Simulation summary

PW91 gives the (11-20) surface plane of SrSi2 (strontium disilicide) (#166) (film 7.8 angstroms in thickness) (remark: doubtful: it includes the strain energy of another functional's geometry) a surface energy of 0.9 J/m2.
SevenNet-l3i5+D3(BJ) (machine-learned potential) predicts that the (001) surface plane of Na3SbS4 (sodium tetrathioantimonate) (#217) (film 10.7 angstroms in thickness) has a surface energy of 0.4 J/m2.
WC gives the Mg2Zn (10-10) surface (#189) (film 18.5 angstroms in thickness) a work function of 3.0 eV.
MACE-MPA-0 (machine-learned potential) predicts that HfSnSi2O8 (#2) has a bulk modulus of 220 GPa.
PBE gives the (11-20) surface of Al4P2AsSb (R3m) (6.1 Å film) an ionization potential of 5.1 eV.
PBEsol+D3(BJ) gives a neutral Te vacancy (site 2 of 6) in BiSb3Te6 (#8) (30-atom cell, chemical potentials of the pure elements) (remark: doubtful: it includes the strain energy of another functional's geometry) a formation energy of 2.0 eV.
PBE predicts that the MnP-type palladium monosilicide (010) surface (#62) (film 3.5 angstroms in thickness) has a work function of 4.6 eV.
PBE predicts that a neutral B vacancy in BAl5N6 (#146) (48-atom simulation cell) has a net spin moment of the cell of 3 μB and a largest spin moment on one atom of 0.406 μB.
RPBE predicts that the InGaAlAs3 (010) surface (#44) (film 6.2 angstroms in thickness) (remark: doubtful: it includes the strain energy of another functional's geometry) has a surface energy of 0.5 J/m2.
PBEsol gives Fe substituting for Ni in CoNiSi (F-43m) (1 in 8) a density of states within about 0.4 eV of the Fermi level of 1.155 states/eV per atom and a spin polarisation near the Fermi level of -50.39 %.
HSE06 gives the Al5P2As3 (100) surface (#119) (film 5.9 angstroms in thickness) a calculated band gap of 1.0 eV.
PBEsol predicts that the Au2InSn (100) surface (#31) (film 6.1 angstroms in thickness) has a calculated band gap of 0.0 eV.
RPBE predicts that the HgZnTe2 (11-20) surface (#160) (film 6.7 angstroms in thickness) has an ionization potential of 5.0 eV.
PBEsol predicts that S at the B position in YB2C2 (#127) (1/16 substitution) has a density of states within about 0.4 eV of the Fermi level of 0.183 states/eV per atom.
PET-OMAD-S (machine-learned potential) gives Si2GeSn (#51) a volume of 24 Å³/atom.
PBE gives the Al2PAs (11-20) surface (#160) (film 6.0 angstroms in thickness) an ionization potential of 5.4 eV.
PBEsol gives the delafossite copper indium oxide (10-10) surface (film 5.7 angstroms in thickness) (remark: doubtful) a distance between the film's outermost nuclei of 5.226 Å.
PET-OMat-S (machine-learned potential) gives the zinc blende gallium monophosphide (110) surface (#216) (film 11.5 angstroms in thickness) a surface energy of 0.7 J/m2. Experimentally, it has a surface energy of 1.9 J/m² (zinc-blende, (110) face).
RPBE gives the MoCoSi (110) surface (#216) (film 3.9 angstroms in thickness) a density of states within about 0.2 eV of the Fermi level of 1.136 states/eV per atom and a largest spin moment on one atom of 0.002 μB.
PBEsol gives Al4As3P (#215) a Vickers hardness (empirical estimate) of 6.203 GPa, a longitudinal speed of sound in a polycrystal of 6.199 km/s, a transverse speed of sound in a polycrystal of 3.477 km/s and an elastic Debye temperature of 409.8 K.
PBEsol gives the PdNiSi2 (010) surface (#26) (film 17.5 angstroms in thickness) a work function of 4.4 eV.
PBEsol0 predicts that the SiGe (11-20) surface (#187) (11.7 Å slab, dangling bonds saturated with H) has an ionization potential of 5.1 eV.
PET-OMat-S (machine-learned potential) predicts that the hcp elemental rhodium (0001) surface (film 4.4 angstroms in thickness) has a surface energy of 2.0 J/m2.
HSE06 predicts that Ba2SrTi3O9 (#99) has a calculated widest gap near the Fermi level of 3.222 eV and a calculated gap between filled and empty levels of 3.222 eV.
PBEsol predicts that the In2Ga2AlAs5 (11-20) surface (#160) (film 6.2 angstroms in thickness) has a surface energy of 0.6 J/m2.
PET-OMAD-S (machine-learned potential) gives Ge6SiC (#156) a volume of 20 Å³/atom.
PBEsol predicts that the TaSiC2 (10-10) surface (#186) (film 5.5 angstroms in thickness) has an ionization potential of 5.2 eV.
PBEsol gives CaF2-type cobalt disilicide a density of states within about 0.2 eV of the Fermi level of 0.338 states/eV per atom and a mean Fermi velocity of 7.565 10⁵ m/s.
HSE06 predicts that a neutral O vacancy (next to 1 Si) in Mg2TiSiO6 (#8) (30-atom simulation cell) has a calculated gap between filled and empty levels of 1.923 eV.
LDA predicts that the (010) surface of BaSe2 (C2/c) (12.0 Å film) has a surface energy of 0.7 J/m2.
PBEsol gives the ε-AuSn2 (100) surface (film 10.4 angstroms in thickness) a surface energy of 0.6 J/m2.
PET-OMat-S+D3(BJ) (machine-learned potential) predicts that InGaSeTe (Cm) has a bulk modulus of 26 GPa.